According to r2SCAN+rVV10, a freestanding (001)-oriented HfO₂ thin film 2 cation layers thick, cut from the ferroelectric orthorhombic Pca2_1 phase (polar axis c, 1×2 cell, with 1 × (O²⁻ added on the positive face and O²⁻ taken off on the negative face) per 52 Å² cell, faces named by its polarization as cut) (remark: not checked against measurements; the film left that phase as it relaxed, and what it became depends on the search) has an average cation Bader charge in cation layer 1 (counted from the positive polar surface) of 2.57 e and an average cation Bader charge in cation layer 2 (counted from the positive polar surface) of 2.57 e.
According to r2SCAN+rVV10, a free-standing (001) film of 6 cation layers cut from tetragonal (P42/nmc) Hf0.5Zr0.5O2 (indexed on a 3.6 × 3.6 × 5.2 Å cell, Hf and Zr in alternate planes, bare) (remark: not checked against measurements) has an avg. cation Bader charge, cation layer no. 1 from surface, avg. of both faces of 2.60 e, an avg. cation Bader charge, cation layer no. 2 from surface, avg. of both faces of 2.66 e and an avg. cation Bader charge, cation layer no. 3 from surface, avg. of both faces of 2.67 e.
At the r2SCAN+rVV10 level, a freestanding (111)-oriented monoclinic ZrO₂ (P21/c) thin film with a thickness of 5 cation layers (1×2 cell, bare) (remark: not checked against measurements) shows an avg. cation Bader charge, cation layer no. 1 from surface, avg. of both faces of 2.63 e, an avg. cation Bader charge, cation layer no. 2 from surface, avg. of both faces of 2.67 e and an avg. cation Bader charge, cation layer no. 3 from surface, avg. of both faces of 2.67 e.